Calculated properties

PBE+D3 run on Mg2SnGeO6 in R3, #146, at 4 GPa finished: calculated band gap = 3.4 eV
PBE run on TaNb2N3 in Cmcm, Cmcm order with 44% unlike pairs finished: formation energy = -1.1 eV per atom
PBE+D3 run on NaCl-type silver iodide finished: shear modulus (Hill average) = 12.12 GPa, Young's modulus (Hill average) = 32.86 GPa, elastic constant C11 = 60.30 GPa, elastic constant C12 = 26.93 GPa, elastic constant C44 = 9.76 GPa [observed: AgI (wurtzite, P63mc): shear modulus = 4.39 GPa (298 K, Hill average of measured single-crystal constants, ultrasonic pulse); AgI (β, P63mc): Young's modulus = 12 GPa]
LDA run on Sr4Bi3 in I-43d, #220 finished: calculated band gap = 0.0 eV